DFT results

We ran vdW-DF-cx on In4NSbAs2 (space group Pm) and found that its density of states within about 0.4 eV of the Fermi level is 0.140 states/eV per atom and its energy of mixing from In4NAs3 and In4NSb3 in the Pmm2 structure is 17.64 meV/atom.
We ran HISS+SOC on YLuRu4Ge2Si2 (space group Amm2) and found that its density of states within about 0.4 eV of the Fermi level is 0.312 states/eV per atom and its energy of mixing from YRu2GeSi and LuRu2GeSi in the I4mm structure is 0.791 meV/atom.